beta-Ga2O3, Ti incorporated on the Ga sublattice paired with Zn incorporated on the Ga sublattice (Ti(Ga)–Zn(Ga)), charge +1, spin 1/2, on the Ga site with 4 O at a mean 1.84 Å and the Ga site with 6 O at a mean 2.00 Å, about C1 symmetry, nucleus: Ga with 4 O at 1.82 to 1.87 Å, 3.24 Å from the atom with the most spin by HSE06 (remark: the isotropic part lacks core polarization) → isotropic hyperfine parameter a(⁶⁹Ga) -25.1 MHz, axial hyperfine coupling constant b of ⁶⁹Ga (with A∥ = a + 2b) 0.55 MHz
α-GaN, Fe incorporated on the Ga sublattice paired with Mg incorporated on the Ga sublattice (Fe(Ga)–Mg(Ga)), charge 0, spin 2, about Cs symmetry, nucleus: Ga with 4 N at 1.91 to 1.98 Å, 3.21 Å from the atom with the most spin, mean of 2 alike by PBEsol on HSE06 geometries (remark: the isotropic part lacks core polarization) → isotropic hyperfine parameter a(⁶⁹Ga) 12.0 MHz, axial hyperfine coupling constant b of ⁶⁹Ga (with A∥ = a + 2b) 1.30 MHz